formula  case  functional  remark  E_seg vs. substitutional solute in bulk CuAl2 (E_seg < 0: segregation favored) [eV]
Ta substitutional for Cu at the θ-CuAl2 (211) twin boundary  solute at the most compressed Cu site of the GB, 1 atom per 0.74 nm²  DFT (r2SCAN)  not checked against measurements; the solute has traded sites with a host atom; the solute relaxes over 1 Å off that site  -1.63